DFT results

r²SCAN+rVV10 run on charge-compensated Gd/Ge co-doped polar orthorhombic Hf₀.₅Zr₀.₅O₂ (Pca2_1) with Gd on 6.25% and Ge on 3.12% of cation sites and vacancies on 1.56% of O sites, zero pressure, one Zr₁₅Hf₁₄Gd₂GeO₆₃ SQS finished: mean displacement of the anions along the polar axis from the cubic fluorite positions = 0.250 Å